OH-terminated amorphous SiO2 (4.1 OH nm⁻²), etch step (*O)2SiF2 + PF5(g) → (*O)SiF3 + *OPF4 (PF5 breaking the Si-O back bond; once the site has reacted with 1 HF), cleavage of the 1.59 Å bond of the Si initially coordinated by F at 1.57 and 1.58 Å and O at 1.59 and 1.61 Å, cell area 1.45 nm² by r2SCAN+rVV10 (remark: this method missed its lab check on barriers; one patch of a glass that a learned potential made; one site of one small amorphous model; the surface is metastable, as it has a lower form) → activation barrier (from the adsorbed state) 1.26 eV, transition-state energy (relative to the separated reactants) 0.70 eV, reverse barrier 1.33 eV, overall barrier (largest rise from any state to a later one) 1.26 eV